Computed values

Within DFT (r2SCAN), the (100) face of spinel Y2MgTe4 (remark: may be polar) is found to have a surface energy of 0.52 J/m². The (012) face of V3N2 (space group Pmn21) was studied in DFT-PBEsol, where its surface energy equals 2.91 J/m².